Computed values

Compound; Symmetry; Case; Theory; Result
Rb2SrSnIBr5; Pmmm; at 0.5 GPa; GGA-PBEsol; "longest Rb–neighbour distance in the first coordination sphere 4.311 Å; volume change -2.448 %"
AlSe; -; atomically thin sheet, using the GaSe cell parameters; r2SCAN meta-GGA; "mean nearest-neighbour distance 2.453 Å; vertical distance between the top and bottom atoms 4.846 Å; Al-site bond length averaged over the 4 nearest neighbours 2.484 Å"
ordered Cd0.75Zn0.25S; Pm, No. 6; using the Cd3ZnSe4 cell parameters; GGA-PBEsol; average electron effective mass 0.10 m_e
Li2PtOsO6; R-3, No. 148; biaxially strained by -2% in the (0001) plane; MACE-MPA-0 (machine-learned potential); "strain energy 5.327 meV atom⁻¹; direction-averaged in-plane stress σip (positive for tension) -4.229 GPa"
L21 Co2MnGa; -; -; GGA-PBE; atomic volume 12 Å³/atom
ordered Ta0.5Nb0.5C; R-3m, No. 166; P = 1.5 GPa; PET-OMat-S (machine-learned potential); lowest optical-branch frequency at the BZ center (negative for an imaginary mode) 95.50 cm^-1
cubic ZrO2; Fm-3m; at 6 GPa; r2SCAN+rVV10; average electron effective mass 0.81 m_e
WSnO4; Pnna; +2% biaxial strain in the (100) plane, other dimensions held; GGA-PBEsol; "strain energy 5.815 meV atom⁻¹; direction-averaged in-plane stress σip (positive for tension) 3.688 GPa"